Computed values

Compound, Symmetry, System, Method, Result
TiMoSi3C5, P3m1, "Nb substituting for Ti, 1 in 4", r²SCAN+SOC, D(E) averaged from about 0.4 eV below to about 0.4 eV above E_F 0.346 states/eV per atom
MgLa2Ge2, "P4/mbm, No. 127", "neutral point defect v_Ge, supercell size: 30 atoms", mBEEF, D(E) averaged from about 0.4 eV below to about 0.4 eV above E_F 0.418 states/eV per atom
ordered Mg0.75Cd0.25Te, "Pm-3m, No. 221", -, DFT (r2SCAN), "D(E) averaged from about 0.4 eV below to about 0.4 eV above E_F 0.191 states/eV per atom; E_mix (ref. CdTe and MgTe, both Fm-3m) 9.123 meV per atom"
Y2TiPt3Al4, "P-4m2, No. 115", "neutral point defect Al_Pt (8-fold site), supercell size: 30 atoms", r²SCAN+SOC, D(E) averaged from about 0.4 eV below to about 0.4 eV above E_F 0.609 states/eV per atom